| crystal | symmetry | case | theory | remark | result |
|---|---|---|---|---|---|
| tetragonal SnSi2 | I-4m2 | -2% biaxial strain in the (001) plane | PBEsol on HSE06 bands with spin–orbit coupling | doubtful | directionally averaged electron mobility at room temperature 1064 cm2/V·s; 300 K electron mobility averaged within the strain plane 865.6 cm2/V·s; electron mobility perpendicular to the strained plane at room temperature 1461 cm2/V·s; μh (300 K, perpendicular to the strained plane) 5708 cm2/V·s |
| cubic GaCuLaSr | F-43m | - | HSE | - | volume per atom 27.1 A^3/atom |
| monoclinic InCrCu2O4 | C2/m | - | mBEEF | not the ground state | net magnetization 0.00 μB/atom |
| monoclinic AlSc5N6 | P2/m | - | r²SCAN | without LO-TO splitting | maximum zone-center phonon frequency (no LO-TO splitting) 700 cm^-1 |